VPO5 [P4/nmm], sheet, 1 layer / r2SCAN+D3(BJ) / conduction-band effective mass 2.16 m0
Mg3SnSTeSe2 [Cm, #8] / OFR2 / conduction-band effective mass 0.35 m0
ordered ZnSe0.5Te0.5 [I-42d, #122] / N12-SX / conduction-band effective mass 0.12 m0
Hf2ZrSnS8 [C2/m, #12] / HSE06+D3(BJ) / conduction-band effective mass 0.54 m0
ZnIn2Se4 [P-42m, #111] / v2-sregTM / conduction-band effective mass 0.15 m0
ZnCd4S5 [I-4] / AK13 / conduction-band effective mass 0.28 m0
MgGa2SeSTe2 [P1, #1] / GLLB-SC / conduction-band effective mass 0.23 m0
trigonal K2SiH6 / PBEsol / conduction-band effective mass 0.43 m0
Mg2Pb3S4Se [R-3m, #166] / PBEsol / conduction-band effective mass 0.29 m0
CoPS [Pca21, #29] / HSE06 / conduction-band effective mass 1.83 m0
BaCuPS4 [I-4, #82] / PBEsol / conduction-band effective mass 1.43 m0
GeSbTe [Pnna] / rVV10 (remark: doubtful: the gap is so narrow that the bands may be inverted) / conduction-band effective mass 0.16 m0
ordered In0.2Al0.8N [I-4, #82] / HISS / conduction-band effective mass 0.32 m0
CaSiO3 [Cmcm] / WC / conduction-band effective mass 0.67 m0
SrI2 [R-3m, #166], nanosheet, 3 monolayers / HISS / conduction-band effective mass 0.54 m0
Mg2CdZn2Te5 [I-4m2, #119] / r2SCAN+D3(BJ)-ATM+SOC / conduction-band effective mass 0.15 m0
MgPtO3 [R3c] / PBEsol / conduction-band effective mass 2.11 m0
NbPo2H [R3m, #160] / r2SCAN+D3(BJ) / conduction-band effective mass 0.44 m0
SrAg2Te2 [P-3m1, #164] / N12 / conduction-band effective mass 0.09 m0
LiAg5I6 [P31m, #157] / PBEsol / conduction-band effective mass 0.19 m0
Fr2Tl3I5 [C2/m] / HSE06 (remark: doubtful) / conduction-band effective mass 0.51 m0
InGa5P2As4 [Pm] / r2SCAN / conduction-band effective mass 0.07 m0
Ba2SrCaSe3S [Pm, #6] / HSE06 (remark: doubtful) / conduction-band effective mass 0.42 m0
Zn6SnO8 [Fm-3m] / AM05 / conduction-band effective mass 0.20 m0
BaSbO3 [R-3, #148] / N12-SX / conduction-band effective mass 0.30 m0
Mg3LuSc2N3O3 [C2/m, #12] / LDA / conduction-band effective mass 0.15 m0
Rb4Cd2PbSn [Amm2, #38] / HSE06 / conduction-band effective mass 0.51 m0
RaSrCdSb2 [Cmc21, #36] / r2SCAN / conduction-band effective mass 0.28 m0
BaRhO6I [P312, #149] / r2SCAN (remark: doubtful) / conduction-band effective mass 1.25 m0
Pb6S5Se [C2/m] / HLE16 (remark: doubtful) / conduction-band effective mass 0.25 m0
Pb5Se4Te [Immm] / BEEF-vdW (remark: doubtful) / conduction-band effective mass 0.14 m0
CsRbZn2P2 [P-3m1, #164] / HLE16 / conduction-band effective mass 0.19 m0